First-principles data

Crystal & Space group & Case & Theory & Result \\
\hline
CoNa9Ge6O18 & #161 & - & the Bethe-Salpeter equation (on r2SCAN's bands) & lowest singlet exciton binding energy from the Bethe–Salpeter equation 3.085 eV; energy difference ΔE between the first non-dark singlet state and the lowest singlet state 2563 meV; exciton singlet–triplet splitting 734.4 meV \\
V6O7 & #148 & double counting: following, bands: r2scan, kelvin: 600 & r2SCAN+DMFT at 600 K & paramagnetic PF (DMFT, 600 K) 15.6 μW/(cm K²) \\
BeCd4Se5 & #82 & - & r2SCAN+rVV10 & a-axis lattice thermal conductivity at 300 K (r2SCAN, phonon BTE) 4.14 W/(m K); b-axis κl at T = 300 K obtained by solving the BTE with the r²SCAN functional 4.14 W/(m K); lattice contribution to the c-axis thermal conductivity at 300 K from Boltzmann transport theory at the r2SCAN level 3.33 W/(m K); Λ50 at 300 K (phonon BTE, r2SCAN) 166.2 nm; Tr(κL)/3 of the isotopically pure material at 300 K (BTE, r2SCAN functional) 3.91 W/(m K); relative weight of four-phonon processes in the scattering of heat-conducting phonons at 300 K (r2SCAN Boltzmann transport) 17.6 % \\
Bi12TiO20 & I23 & gap: HSE06, wavelength: 589, thickness: 500 & r2SCAN with spin-orbit coupling, by independent particles and with the shift to HSE06's gap, at 589 nm & refractive index n at 589 nm with SOC (below the direct band gap) 2.50; birefringence at 589 nm (if below the direct band gap, with SOC) 0.000 \\